Q: What does PBEsol on HSE06 geometries give for the Mn(Ga)–Al(Ga) pair in GaN (charge -1, spin 5/2, about C1 symmetry, nucleus: Ga with 4 N at 1.90 to 1.96 Å, 3.2 Å from the atom with the most spin)?
A: The e²qQ/h for ⁶⁹Ga is -11.8 MHz and the atomic spin population (Voronoi partitioning) is 0.014 electrons.

Q: What does DD-PBE0 on HSE06 geometries give for the Zn(Ga)–Zn(Ga) pair in β-Ga2O3 (C2/m, #12) (charge -1, spin 1/2, on the Ga site with 4 O at a mean 1.84 Å and the Ga site with 4 O at a mean 1.84 Å, about Cs symmetry, nucleus: Ga with 6 O at 1.93 to 2.08 Å, 1.97 Å from the atom with the most spin)?
A: The e²qQ/h for ⁶⁹Ga is 11.3 MHz and the atomic spin population (Voronoi partitioning) is -0.006 electrons.